Calculated properties

formula  case  theory  remark  result
elementary step CF* -> C* + F* on the Mo(110) surface  -  r2SCAN+rVV10//rev-vdW-DF2  not checked against measurements  ΔE of reaction with adsorbates at infinite separation -1.68 eV
clean Ru(0001)  reaction AlMe3 → C3H8Al* + H* (by C-H scission; AlMe3 = trimethylaluminium) at a full inhibitor layer of (dimethylamino)trimethylsilane (bound by SiMe3(NMe2) → SiC5H14N* + ½ H2; 1.9 per nm²), simulation cell cross-section 1.57 nm²  r2SCAN+rVV10  not checked against measurements; the inhibitors move aside, over an unknown barrier  reaction energy with the products still adsorbed, referenced to the separated reactants -1.98 eV
Al(CH3)2ClF* dissociation to Al(CH3)2F* + Cl* on the (110) face of the γ phase of TiAl, Al-terminated  -  optB88-vdW//rev-vdW-DF2  this method puts whole depositions too far uphill  ΔE of reaction with adsorbates at infinite separation 0.32 eV
otherwise H-passivated Si(001)-2×1 surface  reaction BH2* + H* → BH* + H2(g) (elimination from an adsorbed fragment; the group's H leaves with the other site's H) at the two atoms of one dimer (Si-BH2 and Si-H), periodic surface cell, 2.36 nm²  HSE06-D3(BJ)//r2SCAN+rVV10  not checked against measurements  energy of reaction to the separated products, best of the sites examined 1.70 eV
the reaction H2* → 2 H* on Al/Ni-terminated NiAl(110) precovered with 12.8 Al per nm²  0.94 nm² cell  rev-vdW-DF2  not checked against measurements  ΔE of reaction with adsorbates at infinite separation -0.13 eV
*CH3 decomposition to *CH2 + *H over Ir(111) already covered by 7.8 CH3/nm²  cell cross-section 1.03 nm^2  r2SCAN+rVV10//rev-vdW-DF2  not checked against measurements; the layer rearranges into a higher form than its reference, and a lower one may exist; an adsorbed state may be short-lived  ΔE of reaction with adsorbates at infinite separation -0.07 eV
the reaction SiH2Cl2* → SiHCl2* + H* on Ni/Si-terminated NiSi(111) precovered with 2.6 Si per nm²  1.16 nm² cell  optB88-vdW//rev-vdW-DF2  not checked against measurements  ΔE of reaction with adsorbates at infinite separation -0.66 eV
surface decomposition of SiF3I* to SiF2I* + F* on the Si termination of tetragonal-phase MoSi2(112)  -  RPBE//rev-vdW-DF2  not checked against measurements  ΔE of reaction with adsorbates at infinite separation -1.04 eV
SiF2I2* → SiF2I* + I* step on the Si-terminated PtSi(011) slab (axes b < a < c)  -  rev-vdW-DF2  not checked against measurements  ΔE of reaction with adsorbates at infinite separation -1.52 eV
clean Co(0001)  reaction MoCl5 → MoCl4* + Cl* (dissociative adsorption), periodic surface cell, 0.84 nm²  r2SCAN+rVV10  not checked against measurements  ΔE_rxn from the separated reactants to the product -4.97 eV; ΔE_rxn from the separated reactants to the product, at the most favourable site found -5.34 eV
surface decomposition of CH3OH* to CH2OH* + H* on the Si termination of tetragonal-phase WSi2(112)  -  rev-vdW-DF2  not checked against measurements  ΔE of reaction with adsorbates at infinite separation -0.44 eV
porous low-k organosilicate glass (SiCOH) with two methyl groups per three Si atoms (simulated as Si27C18O45H54)  reaction Si-O + H2 → Si-H + H-O of one molecule with one Si-O bond, scission of a representative 1.62 Å bond, with 3 O and 1 C around the attacked silicon and 2 Si subtending 139° at the leaving oxygen  r2SCAN+rVV10  this method missed its lab check on reaction energies; the glass is a bond-switching model  ΔE_rxn (vs. free molecule + empty glass, negative = favourable) 1.29 eV
*CH3CHCH2 → *CH3CHCH + *H on Mo3Si(110) (Si-terminated)  -  rev-vdW-DF2  not checked against measurements  ΔE of reaction with adsorbates at infinite separation 0.08 eV
elementary step *AlH(N(CH3)3) → *AlH + *N(CH3)3 on the Al termination of Al3Ta(110)  -  rev-vdW-DF2  this method puts whole depositions too far uphill  ΔE of reaction with adsorbates at infinite separation 0.12 eV
clean Cu(111)  reaction C2H3O2* → C2H3O* + O* at a full inhibitor layer of acetic acid (bound by AcOH → C2H3O2* + ½ H2; 6.7 per nm²), simulation cell cross-section 1.48 nm²  r2SCAN+rVV10  this method missed its lab check on layers' densities and losses; the products may lie far above their lowest places  E_rxn, adsorbed final state 2.23 eV
reaction Ru(Me-amd)* → Ru(CH3NC(CH3)NCH2)* + H* on Ru/Si-terminated CsCl-type RuSi(110)  Me-amd: N,N'-dimethylacetamidinate  optB88-vdW//rev-vdW-DF2  this method puts whole depositions too far uphill  ΔE of reaction with adsorbates at infinite separation 0.12 eV
HfAl2O5 (amorphous)  reaction Al-O + NH3 → Al-NH2 + H-O of one molecule with one Al-O bond, for one representative 1.82 Å Al–O bond, attacked Al coordinated by 5 O, leaving O by 3 Al, at 98° and 132° to the breaking bond  rev-vdW-DF2 on r2SCAN+rVV10 geometries  the same calculation in r2SCAN+rVV10 missed its lab check on reaction energies; a learned potential made the glass; other bonds change too; the search is unsure in glasses with a metal; the attacked bond doesn't fully break  ΔE_rxn (vs. free molecule + empty glass, negative = favourable) 1.80 eV
TiN(111) with a full monolayer of O at the next-layer N lattice sites and 1/3 ML H bonded to O  reaction O-H* + HfCp2Me2 → O-Hf(C5H5)Me2* + CpH (HfCp2Me2 = bis(cyclopentadienyl)dimethylhafnium), simulation cell cross-section 0.93 nm²  optB88-vdW//r2SCAN+rVV10  not checked against measurements  reaction energy with the products still adsorbed, referenced to the separated reactants -1.70 eV; ΔEr for non-interacting reactants going to non-interacting products -0.93 eV; E_des of the gaseous product 0.77 eV
CH3N(C)CH2CCH2 + O → CH3N(C)CH2CCH + OH reaction with all species adsorbed on Ni(111)  -  r2SCAN+rVV10//rev-vdW-DF2  not checked against measurements  ΔE of reaction with adsorbates at infinite separation -0.72 eV
surface reaction Mo(NH3)F6(ads) → MoF6(ads) + NH3(ads) on Mo/N-terminated β-Mo2N(001)  -  optB88-vdW//rev-vdW-DF2  this method puts whole depositions too far uphill; the program warned about an electronic state  ΔE of reaction with adsorbates at infinite separation 0.02 eV
amorphous SiO2 with 4.1 OH per 100 Å² of surface  reaction [C4H9O3P]H* + Ru(EtCp)(dmpd) → [C4H9O3P]Ru(EtCp)* + Hdmpd (Ru(EtCp)(dmpd) = (2,4-dimethylpentadienyl)(ethylcyclopentadienyl)ruthenium) at a full inhibitor layer of butylphosphonic acid (bound by BuPO3H2 + OH* → PC4H10O3* + H2O; 3.4 per nm²), simulation cell cross-section 1.45 nm²  HSE06-D3(BJ)//r2SCAN+rVV10  not checked against measurements; one patch of a glass that a learned potential made; the separated products may be too high; the slab has a lower form  ΔEr for non-interacting reactants going to non-interacting products 1.17 eV
reaction C2H6* → 2 CH3* on Ni-terminated δ-Ni2Si(100) (axes b < a < c)  -  rev-vdW-DF2  not checked against measurements  ΔE of reaction with adsorbates at infinite separation 0.22 eV
loss of one H atom from adsorbed CH3C(CH)OH to the Rh(211) surface, leaving CH3C(C)OH* and H*  -  r2SCAN+rVV10//rev-vdW-DF2  not checked against measurements; the slab's lower magnetic state isn't used  ΔE of reaction with adsorbates at infinite separation -0.44 eV
clean W(110)  reaction WCl5 → WCl4* + Cl* at a full inhibitor layer of bis(dimethylamino)dimethylsilane (bound by SiMe2(NMe2)2 → SiC4H12N* + C2H6N*; 1.3 per nm²), less one molecule per cell,, simulation cell cross-section 1.48 nm²  rev-vdW-DF2//r2SCAN+rVV10  not checked against measurements; other bonds change too  reaction energy with the products still adsorbed, referenced to the separated reactants -6.93 eV
bond-breaking step that turns adsorbed CH2OH into adsorbed CHOH plus hydrogen adatom on Co/Si-terminated CoSi(100)  -  rev-vdW-DF2  not checked against measurements  ΔE of reaction with adsorbates at infinite separation 0.24 eV
reaction Al(CH3CH(CH2)CH3)2(N(CH3)2)* → Al(CH3CH(CH2)CH3)2* + N(CH3)2* on Al/Sc-terminated Al3Sc(111)  -  r2SCAN+rVV10//rev-vdW-DF2  this method puts whole depositions too far uphill  ΔE of reaction with adsorbates at infinite separation 0.13 eV
elementary step Al(Me-AMD)Cl* → Al(Me-AMD)* + Cl* over the Al–Rh-terminated (110) surface of RhAl  Me-amd: N,N'-dimethylacetamidinate  optB88-vdW//rev-vdW-DF2  this method puts whole depositions too far uphill  ΔE of reaction with adsorbates at infinite separation 0.19 eV
amorphous TiO2 with 4.1 OH per 100 Å² of surface  reaction [C6H6N]* + Ti(NMe2)4 → NMe2* + [C6H6N]Ti(NMe2)3 (Ti(NMe2)4 = tetrakis(dimethylamido)titanium) at a full inhibitor layer of aniline (bound by aniline + OH* → C6H6N* + H2O; 2.7 per nm²), less one molecule per cell,, simulation cell cross-section 1.46 nm²  r2SCAN+rVV10  not checked against measurements; one patch of a glass that a learned potential made  reaction energy with the products still adsorbed, referenced to the separated reactants -1.08 eV; ΔEr for non-interacting reactants going to non-interacting products -0.01 eV
hydroxylated monoclinic ZrO2(-111) surface with a bridging OH density of 4.5 nm⁻²  reaction OH* + CF3COOH → O2CCF3* + H2O (surface group's replacement), periodic surface cell, 1.33 nm²  ωB97M-V//r2SCAN+rVV10  not checked against measurements; the product isn't quite the equation's  energy change on going from the separated reactants to the separated products -1.01 eV; energy of reaction from isolated reactants to adsorbed products, before any product desorbs -2.00 eV; desorption energy of the gas-phase product 0.99 eV
organosilicate glass (SiCOH) with one methyl group to each Si (modelled as Si22C22O33H66)  reaction Si-O + HBr → Si-Br + H-O of one molecule with one Si-O bond, at one 1.63 Å bond picked as typical, with the attacked Si bonded to 3 O and 1 C, and the leaving O to 2 Si at an angle of 148° to the bond  r2SCAN on r2SCAN+rVV10 geometries  the same calculation in r2SCAN+rVV10 missed its lab check on reaction energies; the glass is a bond-switching model  ΔE_rxn (vs. free molecule + empty glass, negative = favourable) 0.74 eV
reaction cyclo[CH(Si)CHCHCHCH]* → (Cp)* + Si* on Si-terminated IrSi(011) (axes b < a < c)  -  RPBE//rev-vdW-DF2  not checked against measurements  ΔE of reaction with adsorbates at infinite separation 0.03 eV
the reaction SiH3SiH2* → SiH3* + SiH2* on Si-terminated ZrSi2(021) (axes c < a < b)  -  RPBE//rev-vdW-DF2  not checked against measurements  ΔE of reaction with adsorbates at infinite separation -0.70 eV